Simulation summary

Within r2SCAN+rVV10, K2TlGaBr4 (P2/m) is found to have a principal component of the electric field gradient at the thallium site of -0.98 ×10²¹ V/m², an electric field gradient asymmetry η at the thallium nucleus of 0.09, a principal component of the electric field gradient at the gallium site of 0.141 ×10²¹ V/m², an electric field gradient asymmetry η at the gallium nucleus of 0.25, an abs(C_Q) for Ga of 0.583 MHz and a highest NQR transition frequency for Ga of 0.294 MHz.
Rh4 Ru1 Zr5 (P4/mmm, #123) was studied in r²SCAN, where its principal component of the electric field gradient at the ruthenium site equals 1.72 ×10²¹ V/m², its electric field gradient asymmetry η at the ruthenium nucleus equals 0.00, its abs(C_Q) for Ru equals 19.1 MHz and its highest NQR transition frequency for Ru equals 5.73 MHz.
Sb1 Se3 Y4 (Cmmm, #65) was studied in r2SCAN+rVV10, where its principal component of the electric field gradient at the antimony site equals 0.80 ×10²¹ V/m², its electric field gradient asymmetry η at the antimony nucleus equals 0.86, its abs(C_Q) for Sb equals 10.5 MHz and its highest NQR transition frequency for Sb equals 2.84 MHz.
Within r2SCAN+rVV10, Cs2 Se4 Sr1 Th1 (P2/m, #10) is found to have a principal component of the electric field gradient at the strontium site of 3.04 ×10²¹ V/m², an electric field gradient asymmetry η at the strontium nucleus of 0.30, an abs(C_Q) for Sr of 22.4 MHz, a highest NQR transition frequency for Sr of 3.71 MHz, a principal component of the electric field gradient at the thorium site of 17.7 ×10²¹ V/m² and an electric field gradient asymmetry η at the thorium nucleus of 0.90.
Bi1 Sc5 (Cmmm, #65) was studied in r²SCAN, where its principal component of the electric field gradient at the bismuth site equals 12.6 ×10²¹ V/m², its electric field gradient asymmetry η at the bismuth nucleus equals 0.13, its abs(C_Q) for Bi equals 129 MHz and its highest NQR transition frequency for Bi equals 21.5 MHz.
NaCa2OsO6 (P21/c) was studied in r²SCAN, where its principal component of the electric field gradient at the sodium site equals 0.89 ×10²¹ V/m², its electric field gradient asymmetry η at the sodium nucleus equals 0.65, its abs(C_Q) for Na equals 2.24 MHz, its highest NQR transition frequency for Na equals 1.20 MHz, its principal component of the electric field gradient at the calcium site equals -2.62 ×10²¹ V/m² and its electric field gradient asymmetry η at the calcium nucleus equals 0.92.
Within r²SCAN, LaNiAl2 (Cmcm) is found to have a principal component of the electric field gradient at the lanthanum site of 16.8 ×10²¹ V/m², an electric field gradient asymmetry η at the lanthanum nucleus of 0.82, an abs(C_Q) for La of 83.8 MHz, a highest NQR transition frequency for La of 16.7 MHz, a principal component of the electric field gradient at the nickel site of 2.24 ×10²¹ V/m² and an electric field gradient asymmetry η at the nickel nucleus of 0.77.
Hf1 Mg2 N4 Sn1 (P2/m, #10) was studied in r²SCAN, where its principal component of the electric field gradient at the hafnium site equals 8.25 ×10²¹ V/m², its electric field gradient asymmetry η at the hafnium nucleus equals 0.51, its abs(C_Q) for Hf equals 673 MHz, its highest NQR transition frequency for Hf equals 140 MHz, its principal component of the electric field gradient at the tin site equals 3.33 ×10²¹ V/m² and its electric field gradient asymmetry η at the tin nucleus equals 0.46.
Within r2SCAN+U, Ba2 Mo1 O6 Y1 (C2/m, #12) is found to have a principal component of the electric field gradient at the barium site of 2.77 ×10²¹ V/m², an electric field gradient asymmetry η at the barium nucleus of 0.86, an abs(C_Q) for Ba of 15.8 MHz, a highest NQR transition frequency for Ba of 8.82 MHz, a principal component of the electric field gradient at the yttrium site of 3.15 ×10²¹ V/m² and an electric field gradient asymmetry η at the yttrium nucleus of 0.06.
Within r²SCAN, Cd2 Fr2 O3 (C2/m, #12) is found to have a principal component of the electric field gradient at the francium site of -20.4 ×10²¹ V/m², an electric field gradient asymmetry η at the francium nucleus of 0.99, a principal component of the electric field gradient at the cadmium site of 11.5 ×10²¹ V/m² and an electric field gradient asymmetry η at the cadmium nucleus of 0.06.
Fe2VSe4 (C2/m) was studied in r²SCAN, where its principal component of the electric field gradient at the iron site equals -5.23 ×10²¹ V/m², its electric field gradient asymmetry η at the iron nucleus equals 0.71, its principal component of the electric field gradient at the vanadium site equals 1.90 ×10²¹ V/m², its electric field gradient asymmetry η at the vanadium nucleus equals 0.79, its abs(C_Q) for V equals 2.38 MHz and its highest NQR transition frequency for V equals 0.476 MHz.
Na4SiO4 (P-1) was studied in r²SCAN, where its principal component of the electric field gradient at the silicon site equals -0.96 ×10²¹ V/m² and its electric field gradient asymmetry η at the silicon nucleus equals 0.46.